DFT results

1. RaAuSeF (P4/nmm): HSE06 formation energy -1.97 eV atom⁻¹
2. SiGeO4 (I-4m2): PBEsol+D3(BJ) formation energy -2.21 eV atom⁻¹
3. LaTi2Ga4 (I4/mmm): PET-OMat-S (machine-learned potential) formation energy -0.50 eV atom⁻¹
4. Mg4Sn3GeN8 (P1): r2SCAN (remark: doubtful: two programs disagree under PBEsol) formation energy -0.55 eV atom⁻¹
5. In₃GaSb₄ (R3̄m): AM05 (remark: doubtful: it includes the strain energy of another functional's geometry) formation energy 0.03 eV atom⁻¹
6. Sc₈Si₃C₃ (C2): LDA (remark: doubtful: it includes the strain energy of another functional's geometry) formation energy -0.52 eV atom⁻¹
7. La2PdCuZn4 (Amm2): PBEsol formation energy -0.43 eV atom⁻¹
8. In₂Ga₃AlP₆ (Pmm2): PBEsol formation energy -0.35 eV atom⁻¹